Crystal, Case, Functional, Remark, Result
amorphous phase of In-Ga-Zn-O with 1:3:2 cation stoichiometry, "In atom (bonded to 6 O; 3.08 Å from the defect) at interstitial H (charge -1; as a hydroxyl; nearest metals Ga at 2.4 Å, Zn at 2.5 Å, In at 2.6 Å, Zn at 2.8 Å and Zn at 2.8 Å)", HSE06 on r2SCAN geometries, "such values missed their lab check, which had only other elements; a learned potential made the glass; metals trap two of the electrons, and in HSE06 such forms are almost never as stable as charge +1", C_Q(¹¹⁵In) 214 MHz
amorphous In-Ga oxide (In:Ga = 3:1), "In atom (bonded to 6 O; 2.99 Å from the defect) at interstitial H (charge -1; as a hydroxyl; nearest metals In at 2.6 Å, In at 2.6 Å, In at 3.0 Å, In at 3.0 Å and Ga at 3.2 Å)", r²SCAN, "such values missed their lab check, which had only other elements; a learned potential made the glass; it may ionize in a larger cell; metals trap two of the electrons, and in HSE06 such forms are almost never as stable as charge +1; includes a lasting rearrangement of the glass", C_Q(¹¹⁵In) -317 MHz; asymmetry parameter η of the electric field gradient tensor 0.82
amorphous In-Ga oxide (In:Ga = 2:1), "In atom (bonded to 5 O; 3.85 Å from the defect) at an O vacancy (charge +2; the missing O was bonded to 2 In and 1 Ga; nearest metals Ga at 2.0 Å, In at 2.2 Å, In at 2.6 Å, In at 3.0 Å and Ga at 3.4 Å)", LAK on r2SCAN geometries, "such values missed their lab check, which had only other elements; a learned potential made the glass", C_Q(¹¹⁵In) -116 MHz
amorphous In-Zn-O with In:Zn = 5:1, "In atom (bonded to 5 O; 3.80 Å from the defect) at interstitial H (charge -1; as H on metal; nearest metals In at 1.9 Å, In at 2.0 Å, In at 2.9 Å, Zn at 3.1 Å and Zn at 3.4 Å)", HSE06 on r2SCAN geometries, "such values missed their lab check, which had only other elements; a learned potential made the glass; usually not the lowest form at this charge", C_Q(¹¹⁵In) 213 MHz